According to HSE, interstitial Tc in diamond cubic Si (Fd-3m) (charge 0, spin 1/2, about D2d symmetry, nucleus: Si with 4 Si at 2.33 to 2.36 Å, 4.78 Å from the atom with the most spin, mean of 4 alike) (remark: sensitive to the k-mesh; the isotropic part lacks core polarization) has a ²⁹Si isotropic hyperfine coupling constant of 6.36 MHz and an anisotropic HF interaction constant b for ²⁹Si (defined by A∥ = a + 2b) of 0.22 MHz.